DFT results

formula	case	functional	remark	result
interstitial O near the interface of SiO2 on Si3N4	1.9 Å into the amorphous SiO2 from interface 1, bonded to 2 Si at charge +2, bonded to 2 Si at charge -2	DFT-HSE06	one site in one model; a metastable level; includes a wider rearrangement of the stack; the defect moves or rebonds away from this site; this method missed its lab check; includes rebonding	mass-weighted atomic displacement on charge capture or emission, ΔQ (0/-1) 17.7 amu^½ Å
γ-InSe	F at the Se position (F_Se), Wyckoff 3a site, 3-fold coordinated by In, mean neighbour distance 2.65 Å	r2SCAN+rVV10 with HSE06 band edges	such peaks were too low in GaN; this method missed its lab check on levels	PL peak position for radiative hole capture by the -1 charge state 0.49 eV
an O vacancy with added 2 H near the interface of orthorhombic Hf0.5Zr0.5O2(100) on amorphous SiO2	0.3 Å into the orthorhombic Hf0.5Zr0.5O2 from interface 1	DFT-r2SCAN	one site in one model; includes a wider rearrangement of the stack; not checked against measurements	Eb relative to 2 free H atoms (positive if bound), at fixed charge q = +1 4.86 eV
Ru-for-W substitution in a freestanding 2H-phase WS2 monolayer	-	r2SCAN+rVV10	such values missed their lab check	(2+/+) CTL above the VBM -0.23 eV; (2+/+) CTL below the CBM 2.21 eV; charge-state transition energy E(+2/+1) on the absolute vacuum scale -6.18 eV; (+/0) CTL above the VBM 0.71 eV; (+/0) CTL below the CBM 1.27 eV; charge-state transition energy E(+1/0) on the absolute vacuum scale -5.24 eV